Simulation summary

initially unpassivated 4H-SiC(11-20) with 3.7 nm⁻² adsorbed Cl, reaction Cl(g) → Cl(surface), 1.07 nm² slab cell | r2SCAN+rVV10 (remark: this method missed its lab check on metals) | average reaction energy from zero to this coverage: -3.76 eV